| compound | symmetry | system | functional | remark | result |
|---|---|---|---|---|---|
| cubic lanthanum rhodium telluride LaRhTe | F$\bar{4}$3m | - | the relaxation of a second structure type (r²SCAN) | - | ΔE$_g$ (DFT, original → ZrBeSi-type structure) -0.92 eV; volume difference of the ZrBeSi-type polymorph relative to the original structure -3.6 % |
| CaNi2Ge2 | I4/mmm | (102) surface, no spin | DFT-PBEsol | - | specific surface energy 1.26 J m⁻² |
| (011) triclinic NaC$_6$H$_3$O$_4$N$_2$·2H$_2$O surface | P$\bar{1}$ | - | DFT-r2SCAN | - | specific surface energy 0.22 J m⁻² |
| tetragonal magnesium hafnium nitride MgHfN$_2$ | I4$_1$/amd | - | r²SCANh | - | net magnetization 0.00 μB per atom |
| Nd2Ti3O8I2 | Pbcn | - | DFT-HSE06 | 4f levels left out | calculated band gap 2.97 eV |
| rhombohedral Mn$_3$Co$_3$Ga$_2$ intermetallic | R3m | - | DFT-r2SCAN | - | cell volume per atom 12.1 A^3/atom |
| (100) monoclinic Br$_3$Ca$_3$N surface | P2$_1$/m | - | r²SCAN+rVV10 | - | specific surface energy 0.32 J m⁻² |
| BeB2C2 | Pmmn | - | AFQMC on cohesion (against r²SCAN) | - | AFQMC correction to the cohesive energy -0.15 eV/atom |
| monoclinic yttrium copper telluride YCuTe$_2$ | P2/m | - | DFT-r2SCAN | - | formation enthalpy -1.06 eV/atom |
| monoclinic O$_4$ScY | Cm | - | DFT-r2SCAN | - | bulk elastic modulus 172 GPa |
| monoclinic titanium vanadium oxide TiVO$_4$ | P2/c | - | r²SCAN+U | - | maximum atomic magnetic moment μ$_{max}$ 0.79 μB; saturation magnetization 0.19 T; lowest energy among non-FM spin configurations, referenced to FM 2.4 meV per magnetic atom |
| (001) tetragonal yttrium thorium silicide YTh$_2$Si$_2$ surface | P4/mbm | - | DFT-r2SCAN | - | specific surface energy 1.41 J m⁻² |
| monoclinic AsMg$_2$P$_3$Sn$_2$ | C2 | - | DFT-HSE06 | - | calculated band gap 1.92 eV |
| Ta3Pd7Au2 | I4/mmm | - | DFT-r2SCAN | - | formation enthalpy -0.39 eV/atom |
| rhombohedral yttrium nitride Y$_3$N$_2$ | R$\bar{3}$m | - | DFT-r2SCAN | - | cell volume per atom 18.5 A^3/atom |
| trigonal MgSe$_{14}$Si$_2$Y$_6$ | P3 | - | DFT-r2SCAN | - | ρ 5.16 g cm⁻³; decomposition energy ΔE$_d$ (compound minus competing phases) 20 meV/atom; atomisation energy per atom 4.77 eV/atom |
| monoclinic S$_2$SeZn$_3$ | Cc | - | DFT-r2SCAN | - | calculated band gap 2.37 eV |
| orthorhombic calcium vanadium oxide CaV$_2$O$_5$ | Pmmn | - | r²SCANh | - | cell volume per atom 12.4 A^3/atom |
| orthorhombic La$_{11}$Mg$_9$Ag$_4$ intermetallic | Cmmm | - | DFT-r2SCAN | - | cell volume per atom 29.7 A^3/atom |
| cubic yttrium iridium boride Y$_2$Ir$_6$B | Fm$\bar{3}$m | - | DFT-r2SCAN | - | cell volume per atom 15.3 A^3/atom |
| (100) tetragonal magnesium zinc manganese oxide Mg$_{14}$ZnMnO$_{16}$ surface | P4/mmm | - | r²SCAN+U | - | specific surface energy 1.01 J m⁻² |
| HfNiGa | P-62m | (10-11) surface, no spin | DFT-r2SCAN | - | specific surface energy 2.11 J m⁻² |
| rhombohedral sodium vanadium oxide NaVO$_2$ | R$\bar{3}$m | - | DFT-r2SCAN | - | ρ 4.27 g cm⁻³; decomposition energy ΔE$_d$ (compound minus competing phases) -45 meV/atom |
| monoclinic AsSe$_2$ | C2 | - | derived from diffusion Monte Carlo on cohesion (with LDA's fixed nodes) and from the RPA on formation and cohesion (on r²SCAN's orbitals) | - | RPA underestimation of the cohesive energy 0.05 eV/atom |